When aqueous [WF(OH)5]²⁻ (octahedral, triplet) is calculated with ωB97M-V/SMD//B3LYP-D4 with no outer waters, the Wiberg bond order of the W–F bond is 0.46, the minimum W–OH Wiberg bond order is 0.51 and the maximum tungsten–hydroxide bond order (Wiberg) is 0.69.